Simulation summary

With PBEsol on HSE06 geometries, we obtain for Ga at a substitutional site next to Sn at a substitutional site (Ga_{Si}–Sn_{Si}) in Si-I (charge 0, spin 1/2, about C3v symmetry, nucleus: Si with 4 Si at 2.35 to 2.36 Å, 7.74 Å from the atom with the most spin, mean of 3 alike) (remark: probably depends on the cell's size) a net spin on the atom (in its Voronoi cell) of 0.011 electrons.